Measurements on SnO (P4/nmm) find a band gap of 0.7 eV (indirect, optical absorption). We ran HSE06@PBE on SnO [Cmce] and found that its calculated band gap is 2.09 eV.

We ran vdW-DF-cx on Y$_2$CdS$_4$ thiospinel and found that its calculated band gap is 1.06 eV.